DFT results

formula & space group & case & experiment & functional & remark & result \\
\hline
cubic copper (Cu) & Fm$\bar{3}$m & (111) slab, 12.6 Å thick layer & - & RPBE & - & density of states within about 0.2 eV of the Fermi level 0.319 states/eV per atom \\
cubic OsMg$_2$H$_6$ & Fm$\bar{3}$m & substitutional Na on the Mg site (NaMg), 1 in every 8 substituted & - & PBEsol & - & net spin moment of the cell 1 μB; largest spin moment on one atom 0.228 μB \\
ordered Zr$_{0.5}$Ti$_{0.5}$Si & - & (100)-oriented film, thickness t ≈ 10 Å (ordered-cell indices), Hf substitution at the outermost Zr sites & - & PBEsol & - & mean distance to the nearest neighbour 2.551 Å; height between the outermost atoms 8.636 Å; distance from a replaced site to the nearest atom of the rest of the film 2.588 Å \\
sinoite (disilicon dinitride oxide) & - & (010) slab, 5.5 Å thick layer & - & RPBE & doubtful: it includes the strain energy of another functional's geometry & surface energy 1.9 J/m² \\
trigonal NbZrHfN$_3$ (11$\bar{2}$0) & P3m1 & 9.6 Å thick layer & - & r2SCAN & - & density of states within about 0.2 eV of the Fermi level 0.392 states/eV per atom \\
TaSeSI$_2$ & - & isolated sheet & - & PBE0@PBE & - & ionization potential 5.7 eV \\
alpha-titanium & P6$_3$/mmc & - & a = 2.95, c = 4.683 Å (α, hcp, commercially pure), density 4.507 g/cm³ (hcp, 293 K) & LDA & - & lattice constant a 2.861 Å; lattice constant c 4.527 Å; density 4.954 g/cm³; mean distance to the nearest neighbour 2.802 Å; shortest distance between two atoms 2.802 Å \\
6R-CaSi2 & R-3m & neutral Si interstitial, 24-atom cell, Si-rich & - & PBEsol & - & defect formation energy 1.9 eV \\